{"compound": "WOSe", "space_group": "P2_1/m", "method": "r2SCAN+rVV10", "formation enthalpy [eV atom⁻¹]": -1.22}
{"compound": "TiMoCo2Ge2", "space_group": "P-42c", "method": "r2SCAN+rVV10", "density ρ [g/cc]": 7.83, "ΔE vs. competing phases [meV/atom]": -29, "cohesive energy of the solid [eV atom⁻¹]": 5.28}
{"compound": "TiCrRuSi", "space_group": "F-43m", "method": "r²SCAN", "net magnetization [μ_B/atom]": 0.50}
{"compound": "VZnC", "space_group": "P2_1/m", "method": "r²SCAN", "net magnetization [μ_B/atom]": 0.00}
{"compound": "CoVWN4", "space_group": "C2221", "method": "r²SCAN", "theoretical E_g [eV]": 0.00}
{"compound": "Lu2MoFe3", "space_group": "R-3m", "system": "double counting: fixed, bands: r2scan, kelvin: 600", "method": "r2SCAN+DMFT at 600 K with a fixed double counting, paramagnetic", "DMFT bandgap E_g in the PM phase [eV]": 0.0, "DMFT long-time local moment along one axis in the paramagnetic state, maximum over sites [Bohr magnetons]": 0.55, "maximum DMFT instantaneous local moment √⟨m_z²⟩ [Bohr magnetons]": 1.85}
{"compound": "In2MoO3", "space_group": "Pm", "method": "r²SCAN", "remark": "the magnetic order is undecided", "net magnetization [μ_B/atom]": 0.00}
{"compound": "W26S53", "space_group": "Pm", "method": "r2SCAN+D4", "exfoliation energy (E_exf) [meV/Å^2]": 18.3, "single-layer E_vac − E_VBM (E_vac − E_F for a metal) [eV]": 4.92, "2D magnetization M_2D of a freestanding layer [μB per nm²]": 0, "theoretical bandgap difference ΔE_g (isolated layer minus bulk crystal) [eV]": -0.08, "vacuum-level shift from one side of a freestanding layer to the other [eV]": 0.06}
{"compound": "Na2NiN", "space_group": "P-3m1", "method": "r²SCAN", "net magnetization [μ_B/atom]": 0.00}
{"compound": "ScMgCu4", "space_group": "F-43m", "system": "(110) slab", "method": "r²SCAN", "specific surface energy [J m-2]": 1.65}
{"compound": "Cr2Ru2O11", "space_group": "Pmmn", "method": "r2SCAN+U+rVV10", "formation enthalpy [eV atom⁻¹]": -1.25}
{"compound": "Tl2PoTe3", "space_group": "C2/m", "method": "r²SCAN", "theoretical E_g (direct) [eV]": 0.22}